Simulation summary

| formula | space group | system | functional | remark | result |
|---|---|---|---|---|---|
| GaIn3P2Sb2 | C2 | +1% biaxial strain in the (100) plane | DFT-PBEsol | without LO-TO splitting | top optical phonon 328 cm⁻¹ |
| AlGaHgS3Se | P1 | -2% biaxial strain in the (010) plane | DFT (LDA) | - | energy relative to the unstrained cell 4.922 meV/atom; mean in-plane stress, positive in tension -1.750 GPa |
| CaLa2Te3 | P-3m1 | - | DFT-HSE06 | - | energy of formation -1.81 eV per atom |
| Li2MnSe4Sn | I-4 | +3% biaxial strain in the (001) plane, other dimensions held | TASK | - | largest spin moment on one atom 4.550 μB |